DFT results

| compound | case | functional | remark | ¹¹⁵In NMR quadrupolar coupling parameter C_Q [MHz] | η (EFG) |
|---|---|---|---|---|---|
| amorphous InGaZnO_x (In/Ga/Zn molar ratio 5/1/6) | In atom (neighbours O at 2.08, 2.08, 2.11, 2.12 and 2.25 Å; nearest metal Zn at 3.07 Å; 2.55 Å from the defect) at interstitial H (charge +1; as a hydroxyl; nearest metals In at 2.5 Å, In at 2.6 Å, In at 2.7 Å, Ga at 2.7 Å and Zn at 3.0 Å) | HSE06 on r2SCAN geometries | such values missed their lab check, which had only other elements; a learned potential made the glass | 178 | 0.84 |